DFT results

| crystal | symmetry | system | theory | remark | result |
|---|---|---|---|---|---|
| GaSb | No. 216 | Be_Ga at the Ga core of the 90° Shockley partial dislocation, Burgers vector 1/6⟨112⟩, line along ⟨110⟩, glide plane (111), core structure: glide set, with the double-period reconstruction, one defect per 17.3 Å of line | HSE06 on r²SCAN geometries | not checked against measurements; includes the potential of a charged line, which depends on the cell; an electronic state is unsure | transition level above the bulk valence band (+1/-1, at the core) 0.34 eV |
| 1L-NbOBr2 in the NbOI2-type phase | - | strain of +2% along the halogen-bridged axis, metal-oxygen chain lattice constant held, relaxed from polar initial positions | r²SCAN | not checked against measurements | valence band maximum relative to the vacuum above -5.905 eV; conduction band minimum relative to the vacuum above -4.846 eV |
| TiN(111) with a complete NH monolayer at the would-be N positions | - | surface N atom (bonded to H, and to C of the adsorbate; accepting 2 H bonds from N; 2.0 Å above the adsorbate-free surface's top heavy atom) beside reacted CO2 (turned into CHNO2 (with NH from the slab, on Ti)), adsorption density 1.08 nm⁻² | r²SCAN on r²SCAN+rVV10 geometries | an idealized termination; other products may be lower | Bader charge of N (ground state) -1.36 e |
| shorted capacitor of wurtzite Al0.67Sc0.33N (0001) on Pt(111) and under Nb-ended NbN(111) | - | 8 cation planes thick, ordered alloy with zigzag chains of the rarer cation, fcc Pt and rock-salt NbN strained to fit the film, abrupt single-domain model, polarized away from the top interface, planes counted from the interface that the polarization points away from | r²SCAN+rVV10 | not checked against measurements; the top electrode is strained by up to 5.0% | out-of-plane polar cation-anion offset in cation plane 7 0.53 Å; out-of-plane polar cation-anion offset in cation plane 8 0.58 Å |
| β-Si3N4 (0001) surface without adsorbates | - | Al atom (bonded to 3 C, and to N of the surface) of intact adsorbed AlEt3, adsorption density 0.67 nm⁻² | HSE06 ΔSCF on r²SCAN+rVV10 geometries | its lab check passed, but had no case like this; the surface is metastable, as it has a lower form; its calibration, in a metal, may not carry over; at best metastable, as a reacted form is lower | core-level Al 2p3/2 binding energy (from the vacuum level of the adsorbate-free surface, calibrated to one measured line) 79.34 eV |
| F on O's site in a stack of monoclinic HfO2(001) between TiN(111) electrodes | - | interface 1, m-HfO2 side, 8.4 Å from the electrode's surface plane, site bonded to 3 Hf, 6.3×10¹³ /cm² | r²SCAN | one site in one model; not checked against measurements | formation energy at the electrode's Fermi level (against F2 molecules and O2 molecules) 0.87 eV |
| (21-31) twin boundary in hcp Ru with Zr solute | - | ground-state solute position, one solute per 0.93 nm² of boundary | r²SCAN | - | shortest Zr-Ru distance from the solute 2.54 Å; Bader charge of the Zr solute 1.63 e; Voronoi volume of the Zr solute 17.3 Å³ |
| β-Ga2O3 | - | Li-for-Ga substitution, defect charge -1, S = 1/2, Ga position (4 × O, d_avg = 1.84 Å), ~Cs point symmetry | HSE06 | - | net spin on all the Ga atoms -0.02 electrons; net spin on all the Li atoms 0.00 electrons; net spin on all the O atoms 1.02 electrons |